DFT results

Task: estimate the LAK on r²SCAN geometries result for an O atom (bonded to 2 In, 1 Ga and 1 Zn; 2.72 Å from the defect) at an O vacancy (charge +2; the missing O was bonded to 2 In and 2 Zn; nearest metals In at 2.2 Å, In at 2.4 Å, Zn at 2.7 Å, Zn at 2.9 Å and Zn at 3.1 Å) in amorphous InGaZnO4 quenched at 270 K/ps (remark: such values missed their lab check; a learned potential made the glass).
Answer: C_Q (e²qQ/h) of ¹⁷O -2.65 MHz